Computed values

AlH2(acac)/Rh(111) adsorption system, acac: acetylacetonate
functional: rev-vdW-DF2
remark: some starts fell apart, so it may be short-lived
zero-point energy change on adsorption: -0.08 eV
net Bader charge on the adsorbate: 0.44 e
work function change on adsorption (one adsorbate per 1.01 nm²): -0.77 eV
highest harmonic wavenumber of the adsorbate: 3036 cm-1

HI/Mo(321) adsorption system
functional: rev-vdW-DF2
zero-point energy change on adsorption: 0.02 eV
net Bader charge on the adsorbate: -0.10 e
work function change on adsorption (one adsorbate per 1.11 nm²): -0.35 eV
highest harmonic wavenumber of the adsorbate: 1612 cm-1

cyclo[CH(SiH3)CHCHCHCH] adsorbed on Si-terminated C49-TiSi2(021) (axes a < c < b)
functional: rev-vdW-DF2
zero-point energy change on adsorption: -0.02 eV
net Bader charge on the adsorbate: -2.59 e
work function change on adsorption (one adsorbate per 1.36 nm²): -0.56 eV
highest harmonic wavenumber of the adsorbate: 2951 cm-1

SiHI3 on Si-terminated h-MoSi2(10-11)
functional: rev-vdW-DF2
zero-point energy change on adsorption: 0.01 eV
net Bader charge on the adsorbate: 0.02 e
work function change on adsorption (one adsorbate per 1.07 nm²): -0.36 eV
highest harmonic wavenumber of the adsorbate: 2178 cm-1

BF3/Ru(0001) adsorption system
functional: rev-vdW-DF2
zero-point energy change on adsorption: 0.01 eV
net Bader charge on the adsorbate: -0.08 e
work function change on adsorption (one adsorbate per 1.02 nm²): -0.05 eV
highest harmonic wavenumber of the adsorbate: 1381 cm-1

MoH2Cp2 adsorbed on Si-terminated Mo3Si(110)
functional: rev-vdW-DF2
zero-point energy change on adsorption: -0.09 eV
net Bader charge on the adsorbate: -0.22 e
work function change on adsorption (one adsorbate per 2.03 nm²): -0.79 eV
highest harmonic wavenumber of the adsorbate: 3170 cm-1

AlCl2I/CoAl(110) with mixed Al/Co termination
functional: rev-vdW-DF2
remark: a pose with a barely broken bond is lower; some starts fell apart, so it may be short-lived
zero-point energy change on adsorption: 0.01 eV
net Bader charge on the adsorbate: -0.02 e
work function change on adsorption (one adsorbate per 0.91 nm²): 0.51 eV
highest harmonic wavenumber of the adsorbate: 479 cm-1